ordered Hg0.25Cd0.75S (No. 215) was studied in r2SCAN+rVV10, where its Wulff shape elongation equals 1, its equilibrium morphology flatness equals 1, its Wulff area fraction of the main facet family equals 71 %, its area-averaged γ of the equilibrium crystal shape (ECS) equals 0.53 J/m², its formation energy at a particle size of 5 nm equals -0.534 eV/atom and its equilibrium crystal shape (ECS) sphericity Ψ equals 0.941.